| compound | case | method | remark | result |
|---|---|---|---|---|
| SnS-type monolayer of Si2STe (Si and S above, Si and Te below) | optimized from a polar starting geometry | PBEsol | not checked against measurements; another form is lower than the polar one | lattice constant along the armchair direction 4.169 Å; lattice parameter (zigzag) 3.815 Å; geometric thickness (between the outermost planes of atomic centers) 2.61 Å; polar metal displacement (armchair direction) 0.390 Å; V(top vacuum) − V(bottom vacuum) -0.263 V |
| an SnS-type monolayer of PbSnS2 (Sn and S above, Pb and S below) | relaxed from a polar start | PBEsol | not checked against measurements | lattice constant along the armchair direction 4.142 Å; lattice parameter (zigzag) 4.108 Å; geometric thickness (between the outermost planes of atomic centers) 2.81 Å; polar metal displacement (armchair direction) 0.120 Å; in-plane polarization P_2D 108 pC/m; V(top vacuum) − V(bottom vacuum) -0.690 V |